With r²SCAN, we obtain for V4CrGa4 (space group I4/mmm) a shear modulus of elasticity of 68.2 GPa, a tensile modulus of 175 GPa, a Poisson's ratio σ of 0.28, a ρ of 7.07 g cm⁻³, a bulk modulus B of 134 GPa and a universal anisotropy factor AU of 1.0. With r²SCAN, we obtain for FeNi6Zn2 (space group P-62m) a DOS at EF of 0.65 per eV per atom. Calculations on Sr2Rh2Sn (space group C2/c) with r²SCAN yield a shear modulus of elasticity of 29.2 GPa, a tensile modulus of 76.4 GPa, a Poisson's ratio σ of 0.31, a ρ of 6.76 g cm⁻³, a bulk modulus B of 65.2 GPa and a universal anisotropy factor AU of 0.25. With r²SCAN, we obtain for Ba2Ga3Sn (space group Fmmm) a reflectivity (450 nm) of 42 %, a reflectivity (550 nm) of 39 %, a reflectivity (633 nm) of 49 % and a reflectivity (650 nm) of 50 %. Calculations on KSr2LaTe4 (space group P2/m) with r²SCAN+rVV10 yield a m*_DOS (electrons) of 0.72 m₀, an effective DOS Nc (T = 300 K) of 1.5e+19 cm^-3, a ΔE to next CB of 1.03 eV, a hole eff. mass of 0.83 m₀, a valence band DOS mass of 1.1 m₀ and a Nv at 300 K of 3.1e+19 cm^-3. Calculations on Sc2CuZn2 (space group C2/m) with r²SCAN yield a V/N of 17.5 Å3/atom. With r²SCAN, we obtain for NaAgZnCl4 (space group Imma) a ⟨q_Bader⟩(Na) of 0.88 e, a ⟨q_Bader⟩(Ag) of 0.63 e, a ⟨q_Bader⟩(Zn) of 1.20 e and a ⟨q_Bader⟩(Cl) of -0.68 e. With r²SCAN, we obtain for Mg4VPd15 (space group P4/mmm) a magnetic moment per atom of 0.00 μB/atom.